Simulation summary

1. tetragonal palladium thallium arsenide (Pd₅TlAs) (P4/mmm, tetragonal): r²SCAN net magnetic moment 0.00 μB per atom